{"formula": "Pt3In7", "sg": "Im-3m", "case": "n-type carriers", "xc": "r2SCAN with spin–orbit coupling", "remark": "The undoped crystal's own electrons and holes change the coefficient by 10 μV/K or more up to 10²¹ per cm³ at 300 K, up to 10²¹ at 600 K and up to 10²¹ at 900 K, and the second set's often at heavier doping and lower temperature too. Those values, of which some even have their sign reversed, hang on the overlap, and on giving electrons and holes the same relaxation time. HSE06 gives these bands no gap", "thermoelectric power (TEP) at 900 K with doping of 1e+18 per cubic centimetre [μV/K]": -2, "thermoelectric power (TEP) at 900 K with doping of 1e+19 per cubic centimetre [μV/K]": -2, "thermoelectric power (TEP) at 900 K with doping of 1e+20 per cubic centimetre [μV/K]": -1, "thermoelectric power (TEP) at 900 K with doping of 1e+21 per cubic centimetre [μV/K]": 3}
{"formula": "Al3O3N", "sg": "R-3m", "case": "holes", "xc": "r2SCAN with spin–orbit coupling", "thermoelectric power (TEP) at 900 K with doping of 1e+18 per cubic centimetre [μV/K]": 870, "thermoelectric power (TEP) at 900 K with doping of 1e+19 per cubic centimetre [μV/K]": 672, "thermoelectric power (TEP) at 900 K with doping of 1e+20 per cubic centimetre [μV/K]": 474, "thermoelectric power (TEP) at 900 K with doping of 1e+21 per cubic centimetre [μV/K]": 279}
{"formula": "Mg2ZnO3", "sg": "Cmc21", "case": "holes", "xc": "HSE06 with spin–orbit coupling", "thermoelectric power (TEP) at 900 K with doping of 1e+18 per cubic centimetre [μV/K]": 864, "thermoelectric power (TEP) at 900 K with doping of 1e+19 per cubic centimetre [μV/K]": 666, "thermoelectric power (TEP) at 900 K with doping of 1e+20 per cubic centimetre [μV/K]": 469, "thermoelectric power (TEP) at 900 K with doping of 1e+21 per cubic centimetre [μV/K]": 278}
{"formula": "C10H16O10Zn", "sg": "P-1", "case": "electrons", "xc": "HSE06 with spin–orbit coupling", "thermoelectric power (TEP) at 900 K with doping of 1e+18 per cubic centimetre [μV/K]": -723, "thermoelectric power (TEP) at 900 K with doping of 1e+19 per cubic centimetre [μV/K]": -524, "thermoelectric power (TEP) at 900 K with doping of 1e+20 per cubic centimetre [μV/K]": -326, "thermoelectric power (TEP) at 900 K with doping of 1e+21 per cubic centimetre [μV/K]": -125}
{"formula": "Zn4Te3Se", "sg": "P-43m", "case": "holes", "xc": "r2SCAN with spin–orbit coupling", "thermoelectric power (TEP) at 900 K with doping of 1e+18 per cubic centimetre [μV/K]": 621, "thermoelectric power (TEP) at 900 K with doping of 1e+19 per cubic centimetre [μV/K]": 423, "thermoelectric power (TEP) at 900 K with doping of 1e+20 per cubic centimetre [μV/K]": 234, "thermoelectric power (TEP) at 900 K with doping of 1e+21 per cubic centimetre [μV/K]": 96}
{"formula": "gallium sesquitelluride", "sg": "I4_1md", "case": "holes", "xc": "HSE06 with spin–orbit coupling", "thermoelectric power (TEP) at 900 K with doping of 1e+18 per cubic centimetre [μV/K]": 583, "thermoelectric power (TEP) at 900 K with doping of 1e+19 per cubic centimetre [μV/K]": 388, "thermoelectric power (TEP) at 900 K with doping of 1e+20 per cubic centimetre [μV/K]": 215, "thermoelectric power (TEP) at 900 K with doping of 1e+21 per cubic centimetre [μV/K]": 89}
{"formula": "Pt5PbSi", "sg": "P4/mmm", "case": "electrons", "xc": "HSE06 with spin–orbit coupling", "thermoelectric power (TEP) at 900 K with doping of 1e+18 per cubic centimetre [μV/K]": -1, "thermoelectric power (TEP) at 900 K with doping of 1e+19 per cubic centimetre [μV/K]": -1, "thermoelectric power (TEP) at 900 K with doping of 1e+20 per cubic centimetre [μV/K]": -2, "thermoelectric power (TEP) at 900 K with doping of 1e+21 per cubic centimetre [μV/K]": -14}
{"formula": "BiPtSbO6", "sg": "P-31c", "case": "electrons", "xc": "HSE06 with spin–orbit coupling", "thermoelectric power (TEP) at 900 K with doping of 1e+18 per cubic centimetre [μV/K]": -737, "thermoelectric power (TEP) at 900 K with doping of 1e+19 per cubic centimetre [μV/K]": -539, "thermoelectric power (TEP) at 900 K with doping of 1e+20 per cubic centimetre [μV/K]": -341, "thermoelectric power (TEP) at 900 K with doping of 1e+21 per cubic centimetre [μV/K]": -145}
{"formula": "CdGeAsP", "sg": "Cc", "case": "n-type carriers", "xc": "HSE06 with spin–orbit coupling", "thermoelectric power (TEP) at 900 K with doping of 1e+18 per cubic centimetre [μV/K]": -332, "thermoelectric power (TEP) at 900 K with doping of 1e+19 per cubic centimetre [μV/K]": -167, "thermoelectric power (TEP) at 900 K with doping of 1e+20 per cubic centimetre [μV/K]": -133}
{"formula": "La2Ti2SiO9", "sg": "C2/m", "case": "electrons", "xc": "HSE06 with spin–orbit coupling", "thermoelectric power (TEP) at 900 K with doping of 1e+18 per cubic centimetre [μV/K]": -730, "thermoelectric power (TEP) at 900 K with doping of 1e+19 per cubic centimetre [μV/K]": -531, "thermoelectric power (TEP) at 900 K with doping of 1e+20 per cubic centimetre [μV/K]": -332, "thermoelectric power (TEP) at 900 K with doping of 1e+21 per cubic centimetre [μV/K]": -122}
{"formula": "apatite-type Sr5(PO4)3F", "case": "n-type carriers", "xc": "HSE06 with spin–orbit coupling", "thermoelectric power (TEP) at 900 K with doping of 1e+18 per cubic centimetre [μV/K]": -542, "thermoelectric power (TEP) at 900 K with doping of 1e+19 per cubic centimetre [μV/K]": -345, "thermoelectric power (TEP) at 900 K with doping of 1e+20 per cubic centimetre [μV/K]": -162}
{"formula": "SrHfV2O8", "sg": "C2/m", "case": "n-type carriers", "xc": "r2SCAN with spin–orbit coupling", "thermoelectric power (TEP) at 900 K with doping of 1e+18 per cubic centimetre [μV/K]": -688, "thermoelectric power (TEP) at 900 K with doping of 1e+19 per cubic centimetre [μV/K]": -490, "thermoelectric power (TEP) at 900 K with doping of 1e+20 per cubic centimetre [μV/K]": -294, "thermoelectric power (TEP) at 900 K with doping of 1e+21 per cubic centimetre [μV/K]": -114}
{"formula": "LaAgZnAs2", "sg": "P3m1", "case": "holes", "xc": "r2SCAN with spin–orbit coupling", "remark": "The undoped crystal's own electrons and holes change the coefficient by 10 μV/K or more up to 10¹⁸ per cm³ at 600 K and up to 10¹⁹ at 900 K, and the second set's often at heavier doping and lower temperature too. Those values hang on the gap, and on giving electrons and holes the same relaxation time. r2SCAN usually makes a gap too narrow. HSE06 gives these bands a gap of 0.71 eV", "thermoelectric power (TEP) at 900 K with doping of 1e+18 per cubic centimetre [μV/K]": 115, "thermoelectric power (TEP) at 900 K with doping of 1e+19 per cubic centimetre [μV/K]": 342, "thermoelectric power (TEP) at 900 K with doping of 1e+20 per cubic centimetre [μV/K]": 225, "thermoelectric power (TEP) at 900 K with doping of 1e+21 per cubic centimetre [μV/K]": 114}
{"formula": "ordered In0.875Al0.125As", "sg": "F-43m", "case": "holes", "xc": "r2SCAN with spin–orbit coupling", "remark": "The undoped crystal's own electrons and holes change the coefficient by 10 μV/K or more up to 10¹⁸ per cm³ at 600 K and up to 10¹⁹ at 900 K, and the second set's often at heavier doping and lower temperature too. Those values, of which some even have their sign reversed, hang on the gap, and on giving electrons and holes the same relaxation time. r2SCAN usually makes a gap too narrow. HSE06 gives these bands a gap of 0.63 eV", "thermoelectric power (TEP) at 900 K with doping of 1e+18 per cubic centimetre [μV/K]": -98, "thermoelectric power (TEP) at 900 K with doping of 1e+19 per cubic centimetre [μV/K]": 316, "thermoelectric power (TEP) at 900 K with doping of 1e+20 per cubic centimetre [μV/K]": 256, "thermoelectric power (TEP) at 900 K with doping of 1e+21 per cubic centimetre [μV/K]": 106}
{"formula": "Ba5Sb2OSe", "sg": "P4/mmm", "case": "n-type carriers", "xc": "r2SCAN with spin–orbit coupling", "remark": "The undoped crystal's own electrons and holes change the coefficient by 10 μV/K or more up to 10¹⁸ per cm³ at 900 K, and the second set's often at heavier doping and lower temperature too. Those values hang on the gap, and on giving electrons and holes the same relaxation time. r2SCAN usually makes a gap too narrow. HSE06 gives these bands a gap of 0.94 eV", "thermoelectric power (TEP) at 900 K with doping of 1e+18 per cubic centimetre [μV/K]": -392, "thermoelectric power (TEP) at 900 K with doping of 1e+19 per cubic centimetre [μV/K]": -331, "thermoelectric power (TEP) at 900 K with doping of 1e+20 per cubic centimetre [μV/K]": -174, "thermoelectric power (TEP) at 900 K with doping of 1e+21 per cubic centimetre [μV/K]": -107}
{"formula": "Ba2AlSbO6", "sg": "Fm-3m", "case": "n-type carriers", "xc": "HSE06 with spin–orbit coupling", "thermoelectric power (TEP) at 900 K with doping of 1e+18 per cubic centimetre [μV/K]": -473, "thermoelectric power (TEP) at 900 K with doping of 1e+19 per cubic centimetre [μV/K]": -278, "thermoelectric power (TEP) at 900 K with doping of 1e+20 per cubic centimetre [μV/K]": -111}
{"formula": "ordered Sn0.25Ge0.75Te", "sg": "Pmn2_1", "case": "holes", "xc": "HSE06 with spin–orbit coupling", "thermoelectric power (TEP) at 900 K with doping of 1e+18 per cubic centimetre [μV/K]": 265, "thermoelectric power (TEP) at 900 K with doping of 1e+19 per cubic centimetre [μV/K]": 425, "thermoelectric power (TEP) at 900 K with doping of 1e+20 per cubic centimetre [μV/K]": 261, "thermoelectric power (TEP) at 900 K with doping of 1e+21 per cubic centimetre [μV/K]": 104}
{"formula": "ZnAlBS4", "sg": "I-4", "case": "holes", "xc": "r2SCAN with spin–orbit coupling", "thermoelectric power (TEP) at 900 K with doping of 1e+18 per cubic centimetre [μV/K]": 821, "thermoelectric power (TEP) at 900 K with doping of 1e+19 per cubic centimetre [μV/K]": 623, "thermoelectric power (TEP) at 900 K with doping of 1e+20 per cubic centimetre [μV/K]": 425, "thermoelectric power (TEP) at 900 K with doping of 1e+21 per cubic centimetre [μV/K]": 230}
{"formula": "LuTa3O9", "sg": "P21/m", "case": "holes", "xc": "HSE06 with spin–orbit coupling", "thermoelectric power (TEP) at 900 K with doping of 1e+18 per cubic centimetre [μV/K]": 840, "thermoelectric power (TEP) at 900 K with doping of 1e+19 per cubic centimetre [μV/K]": 641, "thermoelectric power (TEP) at 900 K with doping of 1e+20 per cubic centimetre [μV/K]": 443, "thermoelectric power (TEP) at 900 K with doping of 1e+21 per cubic centimetre [μV/K]": 245}
{"formula": "Ag2In2Te3Se", "sg": "C2", "case": "n-type carriers", "xc": "r2SCAN with spin–orbit coupling", "remark": "The undoped crystal's own electrons and holes change the coefficient by 10 μV/K or more up to 10¹⁸ per cm³ at 900 K, and the second set's often at heavier doping and lower temperature too. Those values hang on the gap, and on giving electrons and holes the same relaxation time. r2SCAN usually makes a gap too narrow. HSE06 gives these bands a gap of 0.79 eV", "thermoelectric power (TEP) at 900 K with doping of 1e+18 per cubic centimetre [μV/K]": -203, "thermoelectric power (TEP) at 900 K with doping of 1e+19 per cubic centimetre [μV/K]": -147}
{"formula": "LiCuO", "sg": "I4/mmm", "case": "holes", "xc": "HSE06 with spin–orbit coupling", "thermoelectric power (TEP) at 900 K with doping of 1e+18 per cubic centimetre [μV/K]": 734, "thermoelectric power (TEP) at 900 K with doping of 1e+19 per cubic centimetre [μV/K]": 536, "thermoelectric power (TEP) at 900 K with doping of 1e+20 per cubic centimetre [μV/K]": 340, "thermoelectric power (TEP) at 900 K with doping of 1e+21 per cubic centimetre [μV/K]": 157}
{"formula": "USb2O6", "sg": "C2/m", "case": "holes", "xc": "HSE06 with spin–orbit coupling", "thermoelectric power (TEP) at 900 K with doping of 1e+18 per cubic centimetre [μV/K]": 632, "thermoelectric power (TEP) at 900 K with doping of 1e+19 per cubic centimetre [μV/K]": 434, "thermoelectric power (TEP) at 900 K with doping of 1e+20 per cubic centimetre [μV/K]": 242, "thermoelectric power (TEP) at 900 K with doping of 1e+21 per cubic centimetre [μV/K]": 90}
{"formula": "Zn2GeS4", "sg": "I-42m", "case": "holes", "xc": "r2SCAN with spin–orbit coupling", "thermoelectric power (TEP) at 900 K with doping of 1e+18 per cubic centimetre [μV/K]": 820, "thermoelectric power (TEP) at 900 K with doping of 1e+19 per cubic centimetre [μV/K]": 622, "thermoelectric power (TEP) at 900 K with doping of 1e+20 per cubic centimetre [μV/K]": 424, "thermoelectric power (TEP) at 900 K with doping of 1e+21 per cubic centimetre [μV/K]": 229}
{"formula": "Rb2Ba3Cu2Sb2S10", "sg": "C2/m", "case": "n-type carriers", "xc": "r2SCAN with spin–orbit coupling", "thermoelectric power (TEP) at 900 K with doping of 1e+18 per cubic centimetre [μV/K]": -718, "thermoelectric power (TEP) at 900 K with doping of 1e+19 per cubic centimetre [μV/K]": -523, "thermoelectric power (TEP) at 900 K with doping of 1e+20 per cubic centimetre [μV/K]": -325, "thermoelectric power (TEP) at 900 K with doping of 1e+21 per cubic centimetre [μV/K]": -130}
{"formula": "paraelectric SbSI", "sg": "Pnma", "case": "holes", "xc": "HSE06 with spin–orbit coupling", "thermoelectric power (TEP) at 900 K with doping of 1e+18 per cubic centimetre [μV/K]": 765, "thermoelectric power (TEP) at 900 K with doping of 1e+19 per cubic centimetre [μV/K]": 567, "thermoelectric power (TEP) at 900 K with doping of 1e+20 per cubic centimetre [μV/K]": 370, "thermoelectric power (TEP) at 900 K with doping of 1e+21 per cubic centimetre [μV/K]": 183}
{"formula": "Cd2ZnSe2S", "sg": "Cmc2_1", "case": "holes", "xc": "HSE06 with spin–orbit coupling", "thermoelectric power (TEP) at 900 K with doping of 1e+18 per cubic centimetre [μV/K]": 669, "thermoelectric power (TEP) at 900 K with doping of 1e+19 per cubic centimetre [μV/K]": 472, "thermoelectric power (TEP) at 900 K with doping of 1e+20 per cubic centimetre [μV/K]": 281, "thermoelectric power (TEP) at 900 K with doping of 1e+21 per cubic centimetre [μV/K]": 122}
{"formula": "SrGa4O7", "sg": "Pmn2_1", "case": "holes", "xc": "r2SCAN with spin–orbit coupling", "remark": "The holes are so heavy that they may hop rather than move in bands, which the calculation assumes", "thermoelectric power (TEP) at 900 K with doping of 1e+18 per cubic centimetre [μV/K]": 820, "thermoelectric power (TEP) at 900 K with doping of 1e+19 per cubic centimetre [μV/K]": 621, "thermoelectric power (TEP) at 900 K with doping of 1e+20 per cubic centimetre [μV/K]": 423, "thermoelectric power (TEP) at 900 K with doping of 1e+21 per cubic centimetre [μV/K]": 224}
{"formula": "AgP3O8", "sg": "C2/m", "case": "n-type carriers", "xc": "r2SCAN with spin–orbit coupling", "thermoelectric power (TEP) at 900 K with doping of 1e+18 per cubic centimetre [μV/K]": -563, "thermoelectric power (TEP) at 900 K with doping of 1e+19 per cubic centimetre [μV/K]": -366, "thermoelectric power (TEP) at 900 K with doping of 1e+20 per cubic centimetre [μV/K]": -180}
{"formula": "SrSi2-type barium silicide", "case": "holes", "xc": "HSE06 with spin–orbit coupling", "thermoelectric power (TEP) at 900 K with doping of 1e+18 per cubic centimetre [μV/K]": 157, "thermoelectric power (TEP) at 900 K with doping of 1e+19 per cubic centimetre [μV/K]": 187, "thermoelectric power (TEP) at 900 K with doping of 1e+20 per cubic centimetre [μV/K]": 211, "thermoelectric power (TEP) at 900 K with doping of 1e+21 per cubic centimetre [μV/K]": 63}
{"formula": "BeSnAsP", "sg": "I212121", "case": "electrons", "xc": "HSE06 with spin–orbit coupling", "thermoelectric power (TEP) at 900 K with doping of 1e+18 per cubic centimetre [μV/K]": -634, "thermoelectric power (TEP) at 900 K with doping of 1e+19 per cubic centimetre [μV/K]": -437, "thermoelectric power (TEP) at 900 K with doping of 1e+20 per cubic centimetre [μV/K]": -252, "thermoelectric power (TEP) at 900 K with doping of 1e+21 per cubic centimetre [μV/K]": -127}
{"formula": "Mg3Al14O24", "sg": "Cm", "case": "n-type carriers", "xc": "HSE06 with spin–orbit coupling", "thermoelectric power (TEP) at 900 K with doping of 1e+18 per cubic centimetre [μV/K]": -517, "thermoelectric power (TEP) at 900 K with doping of 1e+19 per cubic centimetre [μV/K]": -320, "thermoelectric power (TEP) at 900 K with doping of 1e+20 per cubic centimetre [μV/K]": -142}
{"formula": "YSbF8", "sg": "P2_1/m", "case": "n-type carriers", "xc": "HSE06 with spin–orbit coupling", "thermoelectric power (TEP) at 900 K with doping of 1e+18 per cubic centimetre [μV/K]": -623, "thermoelectric power (TEP) at 900 K with doping of 1e+19 per cubic centimetre [μV/K]": -425, "thermoelectric power (TEP) at 900 K with doping of 1e+20 per cubic centimetre [μV/K]": -233, "thermoelectric power (TEP) at 900 K with doping of 1e+21 per cubic centimetre [μV/K]": -77}